DFT results

Task: estimate the DFT (LDA) result for HfO6PbSr2 (I4/m) (remark: doubtful: it includes the strain energy of another functional's geometry).
Answer: heat of formation -2.95 eV atom⁻¹

Task: estimate the SevenNet-0 (machine-learned potential) result for CoFe2Pt (Pmmm).
Answer: heat of formation -0.11 eV atom⁻¹

Task: estimate the rev-vdW-DF2 result for PtTe4W (Cm).
Answer: heat of formation -0.08 eV atom⁻¹

Q: What does DFT (r2SCAN) give for AlAs3P2Sb4 (I-4m2)?
A: The heat of formation is 0.23 eV atom⁻¹.

Task: estimate the DFT-PBEsol result for LaMg2Pd9 (R-3m).
Answer: heat of formation -0.48 eV atom⁻¹

Task: estimate the WC result for SnSi5C2Ge4 (Pm) (remark: doubtful: it includes the strain energy of another functional's geometry).
Answer: heat of formation 0.25 eV atom⁻¹

Task: estimate the PET-OMat-S+D3(BJ) (machine-learned potential) result for Al3GaN4 (P3m1).
Answer: heat of formation -1.32 eV atom⁻¹

Q: What does PET-OMat-S (machine-learned potential) give for AuCuSn (I4/mmm)?
A: The heat of formation is -0.11 eV atom⁻¹.

Q: What does PBE+D3(BJ) give for Ga4SSe3 (P3m1) (P3m1 order with 0% unlike pairs)?
A: The heat of formation is -0.59 eV atom⁻¹.

Q: What does DFT-PBE give for Cs3NbO9Ta2 (P-3m1)?
A: The heat of formation is -2.35 eV atom⁻¹.

Q: What does PET-OMAD-S (machine-learned potential) give for Al2BGaInN5 (R3m)?
A: The heat of formation is -0.68 eV atom⁻¹.

Q: What does DFT (LDA) give for BaO6PbZr2 (Amm2)?
A: The heat of formation is -3.23 eV atom⁻¹.

Task: estimate the DFT-PBE result for Ni3P8Ti4 (P-4m2).
Answer: heat of formation -0.81 eV atom⁻¹

Q: What does DFT-PBE give for Sc2RuFeO6 (R3) (remark: doubtful: it includes the strain energy of another functional's geometry)?
A: The heat of formation is -2.23 eV atom⁻¹.

Task: estimate the MACE-MPA-0 (machine-learned potential) result for Mn3NiTe4 (C2/m).
Answer: heat of formation -0.14 eV atom⁻¹

Task: estimate the PBE+U result for F12Fe3K2Li (C2/m).
Answer: heat of formation -2.83 eV atom⁻¹

Q: What does DFT-PBE give for CoCu (P-6m2)?
A: The heat of formation is 0.15 eV atom⁻¹.

Q: What does DFT-PBEsol give for CoFe2Ni4Pt (Pmm2)?
A: The heat of formation is -0.10 eV atom⁻¹.

Q: What does PET-OMat-S (machine-learned potential) give for BCrN2 (P-6m2) (remark: doubtful: it includes the strain energy of another functional's geometry)?
A: The heat of formation is 0.06 eV atom⁻¹.

Q: What does optB88-vdW give for Ge2PdPt (Pmc21)?
A: The heat of formation is -0.44 eV atom⁻¹.

Task: estimate the DFT-PBEsol result for Ba2CaO9Ti3 (Cmmm).
Answer: heat of formation -3.20 eV atom⁻¹

Q: What does DFT (LDA) give for GeO8SiW2 (Pm) (remark: doubtful: it includes the strain energy of another functional's geometry)?
A: The heat of formation is -2.41 eV atom⁻¹.

Task: estimate the DFT (r2SCAN) result for pyrochlore Cd2O7Ta2 (remark: doubtful: it includes the strain energy of another functional's geometry).
Answer: heat of formation -2.52 eV atom⁻¹

Q: What does DFT-PBEsol give for Ba2CrReO6 (Fm-3m) (remark: doubtful)?
A: The heat of formation is -2.38 eV atom⁻¹.